C₃H₉Cl₂N₅ (space group P1̄) by r2SCAN+rVV10 → effective electron mass at 4° to the a direction 1.2 m0, electron mass 8° off the [011̄] direction 6.6 m0, electron mass 23° off the [011] direction 12 m0
C₁₁H₁₃N₅O₄S (space group P1̄) by r2SCAN+rVV10 → m_e* at 28° from the (100) plane normal 8.6 m0, electron effective mass in a direction tilted 16 degrees from the c axis 12 m0, conduction-band effective mass 7° off the ac-plane normal 44 m0
TaCaAsO₆ (space group P3̄1c) by r2SCAN → in-plane (ab) electron effective mass 0.66 m0, effective electron mass in the c direction 3.4 m0
SrCaI2Br2 (space group C2/m) by r2SCAN+rVV10 → electron effective mass along the b axis 0.43 m0, electron effective mass in a direction tilted 13 degrees from the c axis 0.95 m0, m_e* at 13° from the (100) plane normal 2.1 m0
MgP₆N₁₂H₄ (space group Cmce) by r2SCAN → electron effective mass along the b axis 0.47 m0, effective electron mass in the c direction 0.54 m0, effective electron mass in the a direction 1.2 m0
TlPbI2Cl (space group Cmcm) by r2SCAN+rVV10 → effective electron mass in the c direction 0.39 m0, electron effective mass along the b axis 0.49 m0, effective electron mass in the a direction 0.51 m0
ScMnCuSe₃ (space group P2₁/m) by r2SCAN → electron effective mass along the b axis 0.40 m0, effective electron mass at 2° to the a direction 0.46 m0, conduction-band effective mass at 2° from the normal to the (001) plane 2.5 m0
CuAgSr₂Se₂F₂ (space group P4̄m2) by r2SCAN → in-plane (ab) electron effective mass 0.28 m0, effective electron mass in the c direction 0.41 m0